Computed values

- clean Si(001)-2×1 whose outermost atomic layer is As, neutral Sn atom on Si's site, 2.36 nm² cell: ωB97M-V//r²SCAN+rVV10 (remark: r2SCAN+rVV10 missed its lab check) E(layer 2) − E(layer 9) -0.44 eV, segregation energy from the ninth to the third atomic layer (between the dimer rows), negative if favourable -0.41 eV, E(layer 4, between dimer rows) − E(layer 9) -0.29 eV, segregation energy to the 4th atomic layer from the 9th, under a dimer row (negative = energetically favored) 0.23 eV, segregation energy from the ninth to the sixth atomic layer, negative if favourable -0.01 eV